HCOOH(a) → HCOO(a) + H(a) on the Ir(211) facet / r²SCAN+rVV10//rev-vdW-DF2 (remark: the same calculation in rev-vdW-DF2 missed its lab check) / activation energy from the adsorbed reactant 0.28 eV / transition-state energy relative to the gas-phase reactant -1.07 eV
a-InGaZnO4 with an OH site density of 6.9 sites/nm², reaction O-H* + Ru(EtCp)2 → O-Ru(EtCp)* + EtCpH (Ru(EtCp)2 = bis(ethylcyclopentadienyl)ruthenium) at a full inhibitor layer of (dimethylamino)trimethylsilane (bound by SiMe3(NMe2) + H* → SiC3H9* + C2H7N; 3.4 per nm²), 1.16 nm² cell / optB88-vdW//r²SCAN+rVV10 (remark: not checked against measurements; from a constrained structure, not a true saddle; one patch of a glass that a learned potential made; the slab has a lower form) / energy of the transition state with respect to the separated reactants 4.17 eV / inhibitor-induced shift in transition-state energy (inhibited minus uninhibited surface, each at its best site) 3.85 eV